Computed values

At the rev-vdW-DF2 level, an ordered monolayer of the carboxylic acid C7H6O2 (R-COOH → RCOO* + ½ H2, R = phenyl) on bare Cu(111) substrate (remark: this kind of calculation missed its lab check) shows a coverage Γ of lowest E per molecule (tested at 3.64, 4.55 and 5.21) of 4.55 molecules/nm².